When the cesium thallium calcium fluoride CsTlCaF6 [Imma] is calculated with r²SCAN, the mean atomic volume is 21.1 A^3/atom.

When Tl2CdCl2F2 [I4/mmm] is calculated with r²SCAN, the mean atomic volume is 23.1 A^3/atom.

When Tl2NpGeSe4 [P2/m] is calculated with r²SCAN+rVV10, the mean atomic volume is 27.9 A^3/atom.

We ran r²SCAN on the sodium barium tungsten oxide Na2Ba4W2O11 [Amm2] and found that its mean atomic volume is 15.7 A^3/atom.

When the calcium cobalt oxide CaCoO3 [C2/c] is calculated with r²SCAN+U, the mean atomic volume is 10.7 A^3/atom.

When Ni3P2 [C2/m] is calculated with r²SCAN, the mean atomic volume is 11.7 A^3/atom.

We ran r²SCAN on Y3AgGa intermetallic [Cmcm] and found that its mean atomic volume is 25.6 A^3/atom.

When the manganese gallium carbide Mn2GaC [R3m] is calculated with r²SCAN, the mean atomic volume is 11.3 A^3/atom.

When the sodium lithium mercury bromide Na2LiHgBr5 [Cmc21] is calculated with r²SCAN+rVV10, the mean atomic volume is 26.6 A^3/atom.

When the cesium tin sulfide Cs2SnS2 [P21/c] is calculated with r²SCAN+rVV10, the mean atomic volume is 36.9 A^3/atom.

When CoNi2Pd3 intermetallic [Pmmn] is calculated with r²SCAN, the mean atomic volume is 13.2 A^3/atom.

When Sc5ZrAu6 [Immm] is calculated with r²SCAN, the mean atomic volume is 19.4 A^3/atom.